First-principles data

crystal; symmetry; case; experiment; functional; calculated bandgap energy [eV]
Nb4Mn3Fe; Pmmm; -1.6% biaxial strain in the (010) plane; -; PBEsol+DMFT; 0.00
Mg4NiRhCo2Sb4; I222; -; -; LDA (VWN); 0.00
BaSnO3; R-3; -; BaSnO3 (perovskite, Pm-3m): band gap = 3.1 eV; LDA; 2.92
Sr2ZrO2Se2; I4/mmm; -; -; HSE06; 2.85